First-principles data

## Si-O hydrolysis step in acidic wet etching of low-k OSG (modeled by the Si(CH3)3-OH cluster) with aqueous H3O⁺, microsolvated by 3 additional H2O, c(etchant) = 1 mol/L, direct path without an adduct
r2SCAN-D4/SMD//B3LYP-D4 results
remark: this method missed its lab check; a structure keeps a stray imaginary mode; probably too high, as the hydronium must stay beside the bond
G_rel of the product complex (25 °C, reference: infinitely separated reactants): 22.6 kJ/mol

## clean InN(0001) with a 2×2 In-adatom reconstruction, reaction NH3(g) → NH2* + H* (dissociative adsorption; NH2 goes to the In rest atom and H to the In adatom) at an adatom and the nearest rest atom (bare In and bare In), cell cross-section 1.30 nm² parallel to the surface
HSE06-D3(BJ)//r2SCAN+rVV10 results
remark: r2SCAN+rVV10 missed its lab check on barriers; the path was followed in a higher electronic state
energy barrier measured from the adsorbed state: 1.63 eV
transition state energy with respect to the isolated reactants: 0.16 eV

## β-silicon nitride, Si-site P neighboring Si-site P, spin magnetic moments of 0 and 1 μB in charge states +2 and +1, respectively
HISS results
remark: one charge is never the lowest (negative U); the pair isn't bound at some charges; such values missed their lab check
vertical emission energy for radiative capture of an electron by the defect in charge state +2: 1.22 eV
vertical excitation energy from the defect level to the CBM, initial charge state +1: 4.87 eV
Eem for hole capture at q = +1 (vertical, if radiative): 1.75 eV
vertical photoionization energy for hole emission from charge state +2: 5.40 eV

## ordered In0.25Al0.75P in P-43m, Pd interstitial, alloy with ordered site occupancies
r2SCAN with HSE06 band edges results
remark: a lower state may be missing; a further charge may be stable
maximum stable charge state: 1 e
lower end of the stable charge-state range: 0.00 e

## 3C-SiC in F-43m, interstitial Co, charge -1, no free-carrier scattering
PBEsol (partly with r2SCAN force constants) + T-matrix and Boltzmann transport results
remark: the same calculation in r2SCAN missed its lab check on dopants that give free carriers; the defect's scattering is probably a little low; may not be converged in the phonon mesh
defect concentration at which κ_latt(300 K) is 10% below its defect-free value: 2.9e+18 per cm³
defect concentration at which κ_latt(300 K) is 50% below its defect-free value: 6.5e+19 per cm³

## amorphous Ga-Zn oxide (Ga:Zn = 1:2), O atom (neighbours Ga at 1.84 Å (which has 4 O), Ga at 1.89 Å (4 O), Ga at 1.90 Å (4 O)), defect-free, quenched sample 2, 1 eV broadening, energy scale calibrated to ZnO's measured peak
LAK with a full core hole on r2SCAN geometries results
remark: such values missed their lab check; a learned potential made the glass
rising-edge energy at 0.25 Mb in the O K-edge absorption spectrum: 533.21 eV
O K-edge absorption centroid position in the 528–548 eV window: 538.77 eV
O K-edge XAS peak position (1st of 2 peaks): 535.2 eV
absorption peak position E_peak at the O K edge (peak 2 of 2): 537.6 eV

## In-Ga-O in the amorphous phase (In:Ga at. ratio 2:1), O atom (neighbours In at 2.04 Å (which has 4 O), In at 2.14 Å (6 O), In at 2.22 Å (6 O)), defect-free cell from quench 6, reconstructed into a lower-energy geometry, 1 eV spectral smearing, energy scale anchored to the experimental peak of ZnO
LAK with a full core hole on r2SCAN geometries results
remark: not checked against measurements; a learned potential made the glass
oxygen K-edge photoabsorption cross section at peak 1 of 3: 0.98 Mb
σ_abs at O K-edge peak 2 of 3: 0.71 Mb
absolute height of the 3rd of 3 oxygen K-edge absorption peaks: 0.42 Mb

## the reaction CH3CH2CH* → CH3CH2C* + H* on Rh(100)
optB88-vdW//rev-vdW-DF2 results
remark: not checked against measurements
surface reaction energy ΔE, each adsorbate in its own cell: -0.76 eV

## hexagonal lanthanum oxide in P-3m1, La-site Co, charge +2, spin 3, about Cs symmetry, nucleus: O with 5 La at 2.67 to 2.81 Å and 4 O at 2.96 to 2.98 Å, 3.35 Å from the atom with the most spin
HSE06 results
remark: a lower, rearranged state exists
isotropic hyperfine interaction with the oxygen-17 nucleus: -6.54 MHz
axial component of the ¹⁷O hyperfine tensor, (A∥ − A_iso)/2: -21.3 MHz
e²qQ/h for ¹⁷O: -15.9 MHz
asymmetry parameter of the electric-field-gradient (EFG) tensor: 0.01
Voronoi spin population of the atom: 0.892 electrons
spin-up minus spin-down s occupation in the atom's PAW sphere: 0.012 electrons

## In-Ga-O in the amorphous phase (In:Ga at. ratio 1:5), nearest metal to an H on metal at interstitial H (charge -1)
r²SCAN results
remark: such values missed their lab check; a learned potential made the glass; some sites include a lasting rearrangement of the glass; most sites probably have a lower form
magnitude of the ⁷¹Ga quadrupole coupling constant C_Q, averaged over 29 sites where the metal is Ga: 22.8 MHz
minimum absolute ⁷¹Ga quadrupolar coupling constant C_Q among 29 sites where that atom is Ga: 6.3 MHz
largest absolute ⁷¹Ga NQCC (C_Q) across 29 sites where that atom is Ga: 35.9 MHz
1σ scatter in the magnitude of C_Q(⁷¹Ga) over 29 sites occupied by Ga: 9.7 MHz
average absolute ⁷¹Ga C_Q of the 14 Ga sites with 3 O bonds and 1 H bonds: 25.6 MHz
average absolute ⁷¹Ga C_Q of the 11 Ga sites with 4 O bonds and 1 H bonds: 21.8 MHz

## a-In–Ga–Zn–O with cation ratio In:Ga:Zn = 2:1:3, O atom (bonded to 1 Ga and 3 Zn; 2.76 Å from the defect) at an O vacancy holding one H (charge -1; as H on metal; the missing O was bonded to 2 In and 1 Ga; nearest metals Ga at 2.0 Å, In at 2.4 Å, In at 2.4 Å, Zn at 3.1 Å and Ga at 3.1 Å)
r²SCAN results
remark: not checked against measurements; a learned potential made the glass; it may ionize in a larger cell; metals trap two of the electrons, and in HSE06 such forms are almost never as stable as charge +1; includes a lasting rearrangement of the glass; without the cell's charged background, about 0.2 eV higher per unit of positive charge; with the core hole its sign may differ
ΔEB(O 1s, initial state) with respect to the pristine-film O average: 0.35 eV
defect-induced initial-state shift in the O 1s binding energy of the same atom: 0.06 eV

## 0.25 ML O(fcc)/Ir(111)-(2×2), surface Ir atom (bonded to 9 Ir, and to C of the adsorbate; 1.1 Å below the adsorbate-free surface's top heavy atom) beside reacted Co(CO)3(NO) (split into C2CoNO3 (on Ir) and CO (on Ir and O)), 0.98 nm⁻² coverage
r2SCAN on r2SCAN+rVV10 geometries results
remark: other products may be lower
ground-state Bader charge of Ir: 0.05 e
Bader charge on core-ionised Ir, counting the hole's positive charge: -0.10 e